Task: estimate the HSE06@PBE result for hexagonal InGaO<sub>3</sub>(10-10) surface (thickness t = 8.6 Å).
Answer: electron affinity 4.46 eV

Q: What does hybrid DFT (HSE06) give for C substituting for N (next to 2 B) in a sheet of AlBN2 (1 in 16)?
A: The electron affinity is 3.52 eV.

Q: What does DFT (PBE) give for Ba<sub>2</sub>Sn(010) surface [Pnma] (thickness t = 11.4 Å)?
A: The electron affinity is 2.23 eV.

Q: What does DFT (r2SCAN) give for CaCd<sub>2</sub>P<sub>2</sub>(11-20) surface [P-3m1] (thickness t = 4.3 Å)?
A: The electron affinity is 3.35 eV.